First-principles data

When La-doped layered hexagonal Zn0.67Mg0.33O with charge-compensating cation vacancies (La on 8.33%, vacancies on 4.17% of cation sites), layers held flat (σ = 0, single SQS configuration, Zn26Mg16La4O48) is calculated with r²SCAN+rVV10, the Q_Bader(Zn), mean is 1.29 e, the Q_Bader(Mg), mean is 1.74 e, the Q_Bader(La), mean is 2.03 e and the Q_Bader(O), mean is -1.45 e.

We ran DFT (r2SCAN) on an ordered alloy with Ge on 1 of 8 In sites in InP in F-43m (neutral In7GeP8 cell of symmetry F-43m, in shear on (111) along [11-2], other stresses relaxed) and found that its stored elastic energy under 42% shear deformation is 178.6 meV atom⁻¹.